Simulation summary

r²SCAN+rVV10 gives PbTeSe3 (#14) an average volume per atom of 30.0 A^3/atom.
DFT-r2SCAN gives the (101) surface of Nb5Ga3 (I4/mcm) an E_vac − E_F of 4.03 eV.